Calculated properties

crystal & space group & theory & result \\
\hline
AuCs2MnSe4 & Amm2, No. 38 & r2SCAN+rVV10 & shortest Mn–Se bond length 2.42 Å; shortest Au–Se bond length 2.48 Å; shortest Cs–Se bond length 3.55 Å \\
Ga3Nb12Sn & Pmmm, No. 47 & r2SCAN & shortest Nb–Nb bond length 2.49 Å; shortest Nb–Ga bond length 2.84 Å; shortest Nb–Sn bond length 2.93 Å \\
Cr2Se3S & P3m1 & r2SCAN+rVV10 & shortest Cr–S bond length 2.34 Å; shortest Cr–Se bond length 2.46 Å \\
Ni4Sr3Zn2 & C2/m, No. 12 & r2SCAN & shortest Ni–Zn bond length 2.42 Å; shortest Sr–Ni bond length 2.89 Å \\
Ba4Sr15La & P4/mmm & r2SCAN & shortest Sr–La bond length 4.05 Å; shortest Sr–Sr bond length 4.05 Å; shortest Ba–Sr bond length 4.20 Å \\
Ge4La3Pd2Rh2 & Immm, No. 71 & r2SCAN & shortest Rh–Ge bond length 2.45 Å; shortest Ge–Ge bond length 2.51 Å; shortest Pd–Ge bond length 2.51 Å; shortest La–Ge bond length 3.24 Å \\
Sc2Cu2Zn3 & C2/m & r2SCAN & shortest Cu–Zn bond length 2.48 Å; shortest Sc–Cu bond length 2.66 Å \\
AcCuHSb & P3m1, No. 156 & r2SCAN & shortest Cu–H bond length 1.67 Å; shortest Ac–H bond length 2.60 Å; shortest Cu–Sb bond length 2.63 Å \\